First-principles data

LaNiIn4 [Cmcm, orthorhombic] | the RPA on formation and cohesion (on r²SCAN's orbitals) (remark: from fcc In) | formation energy by the RPA: -0.45 eV per atom